formula  space group  system  method  result
Si7C5Ge2  R3m  at 2 GPa  rVV10  DOS within ~0.4 eV of EF 0.193 states/eV per atom
NbHfS₄  P3̄m1, no. 164  uniaxially strained by +2.4% along [11̄00], zero transverse strain  LDA  DOS within ~0.4 eV of EF 0.383 states/eV per atom
Cd₂Au₃AsO₆  C2/m, no. 12  keeping the Ag₃Cd₂AsO₆ lattice  vdW-DF3-opt2  DOS within ~0.4 eV of EF 0.189 states/eV per atom
Ag₁₀TiHf  I4/mmm, no. 139  uniaxial strain ∥ [001]: +1%  PBEsol  DOS within ~0.4 eV of EF 0.560 states/eV per atom; E_strain 0.404 meV per atom; tension-positive uniaxial stress 0.660 GPa
Al₈Au₂PdZnY₄  Cm, no. 8  uniaxial strain ∥ [001]: -1.5%  r2SCAN  DOS within ~0.4 eV of EF 0.331 states/eV per atom; E_strain 2.160 meV per atom; tension-positive uniaxial stress -2.468 GPa
V₄BaO₉  Pmmn, no. 59  -  PBEsol  DOS within ~0.4 eV of EF 0.452 states/eV per atom; near-EF spin polarization 69.13 %; max. atomic spin moment ms 1.176 Bohr magnetons
In6PBi2Sb3  Cm  -  PBEsol  DOS within ~0.4 eV of EF 0.100 states/eV per atom
BaCaZn2Sn2  Imm2  at 2 GPa  PBEsol  DOS within ~0.4 eV of EF 0.306 states/eV per atom
Pd₃Se₄  Fd3̄m, no. 227  keeping the Mn₃Se₄ lattice  BEEF-vdW  DOS within ~0.4 eV of EF 0.573 states/eV per atom
Ag₂LiPt₉  P3̄m1, no. 164  +1.6% equibiaxial strain in (0001)  OFR2  DOS within ~0.4 eV of EF 0.815 states/eV per atom
In₂Sr₄C  I4₁/amd, no. 141  -  r2SCAN  DOS within ~0.4 eV of EF 0.886 states/eV per atom
CrNi3Te4  R3m  spins 120° spiral  r2SCAN  DOS within ~0.4 eV of EF 0.761 states/eV per atom; max. atomic spin moment ms 2.735 Bohr magnetons
G-phase Al₁₂Mn  -  uniaxial strain ∥ [111]: -0.75%  PBEsol  DOS within ~0.4 eV of EF 0.295 states/eV per atom; E_strain 0.497 meV per atom; tension-positive uniaxial stress -1.336 GPa
Cu2PtNiAl4  Pmmm  -  PBEsol  DOS within ~0.4 eV of EF 0.250 states/eV per atom; energy per atom referenced to the P4/mmm atomic arrangement 10.03 meV per atom
Sr2PtAuIn12  I4/mmm  -  r2SCAN  DOS within ~0.4 eV of EF 0.300 states/eV per atom
PdMnTe  R3m, no. 160  -  LDA  DOS within ~0.4 eV of EF 0.378 states/eV per atom; max. atomic spin moment ms 3.906 Bohr magnetons